Simulation summary

PET-OMat-S+D3(BJ) (machine-learned potential) run on SrMgSe2 (R-3m), -0.75% biaxial strain parallel to (0001) finished: lowest zone-center optical phonon frequency (negative if imaginary) = 120.0 cm⁻¹
DFT-PBEsol run on ZrTe2, sheet, +1% uniaxial strain along a shortest lattice vector finished: lowest zone-center optical phonon frequency (negative if imaginary) = 97.93 cm⁻¹
GFN1-xTB (tight binding) run on 3R-MoSSe (R3m), +1% strain applied along the [11-20] axis finished: lowest zone-center optical phonon frequency (negative if imaginary) = 166.0 cm⁻¹
DFT-PBE run on MgAl2O4 (R3m), -1.5% biaxial strain in the (0001) plane, other dimensions held finished: lowest zone-center optical phonon frequency (negative if imaginary) = 225.6 cm⁻¹, average high-frequency dielectric constant = 3.104, zero-frequency electronic refractive index (directional average) = 1.762, birefringence n∥ − n⊥ relative to the optic axis = 0.001; vs lab value: unstrained MgAl2O4 (Fd-3m): electronic permittivity = 2.95 (square of refractive index, labelled sodium D line); unstrained MgAl2O4 (spinel, Fd-3m): refractive index = 1.72 (visible light)
MACE-MPA-0 (machine-learned potential) run on Ba2HfZrP4 (P4mm) finished: lowest zone-center optical phonon frequency (negative if imaginary) = 44.39 cm⁻¹
GFN1-xTB (tight binding) run on 4H-germanium finished: lowest zone-center optical phonon frequency (negative if imaginary) = 41.98 cm⁻¹
DFT-PBEsol run on rutile titanium dioxide, under +4.5% shear between [001] and [100] (remark: doubtful) finished: lowest zone-center optical phonon frequency (negative if imaginary) = -55.28 cm⁻¹
DFT-PBEsol run on Mg6S4SeTe (P3m1) finished: lowest zone-center optical phonon frequency (negative if imaginary) = 27.60 cm⁻¹
MACE-MPA-0 (machine-learned potential) run on Ga2NP (P3m1) finished: lowest zone-center optical phonon frequency (negative if imaginary) = 89.62 cm⁻¹
DFT-PBEsol run on Na2PdC2 (P-3m1) finished: lowest zone-center optical phonon frequency (negative if imaginary) = 87.28 cm⁻¹
DFT-r2SCAN run on BaTe2 (I4/mcm), +1% biaxial strain in the (001) plane finished: lowest zone-center optical phonon frequency (negative if imaginary) = 22.13 cm⁻¹
PBE+D3(BJ) run on Mo2S3Se (P3m1), -3% strain applied along the [1-100] axis finished: lowest zone-center optical phonon frequency (negative if imaginary) = 34.08 cm⁻¹
DFT-PBEsol run on GeSi7 (P3m1) finished: lowest zone-center optical phonon frequency (negative if imaginary) = 70.95 cm⁻¹
SevenNet-0+D3(BJ) (machine-learned potential) run on LaLuSc2O6 (Pm) finished: lowest zone-center optical phonon frequency (negative if imaginary) = 38.96 cm⁻¹
DFT-PBEsol run on SrCaTi2O6 (I-42m), under +3% shear between [100] and [001] finished: lowest zone-center optical phonon frequency (negative if imaginary) = -52.96 cm⁻¹
PET-OMat-S (machine-learned potential) run on AlTaW2Mo4 (R-3m) finished: lowest zone-center optical phonon frequency (negative if imaginary) = 109.2 cm⁻¹
DFT-PBEsol run on SnSiO4 (Cmmm), -0.8% uniaxial strain along [100] finished: lowest zone-center optical phonon frequency (negative if imaginary) = 130.5 cm⁻¹, average high-frequency dielectric constant = 4.064
SevenNet-0 (machine-learned potential) run on GaAlN2 (R3m), under +6.75% shear between [11-20] and [1-100] finished: lowest zone-center optical phonon frequency (negative if imaginary) = 174.6 cm⁻¹
MACE-MPA-0 (machine-learned potential) run on Zn2SeTe (P3m1) finished: lowest zone-center optical phonon frequency (negative if imaginary) = 45.89 cm⁻¹
DFT-PBEsol run on Pb2CdS2Se (P3m1) finished: lowest zone-center optical phonon frequency (negative if imaginary) = 48.70 cm⁻¹
PET-OMAD-S (machine-learned potential) run on Ge2BiSc3Te8 (Pm) finished: lowest zone-center optical phonon frequency (negative if imaginary) = 19.58 cm⁻¹
PET-OMAD-S (machine-learned potential) run on WAlN (P4/nmm) finished: lowest zone-center optical phonon frequency (negative if imaginary) = 86.38 cm⁻¹
DFT-r2SCAN run on Li2PdCd (Fm-3m) finished: lowest zone-center optical phonon frequency (negative if imaginary) = 88.89 cm⁻¹
SevenNet-0 (machine-learned potential) run on zinc blende gallium arsenide (F-43m), +3% biaxial strain parallel to (001) finished: lowest zone-center optical phonon frequency (negative if imaginary) = 207.3 cm⁻¹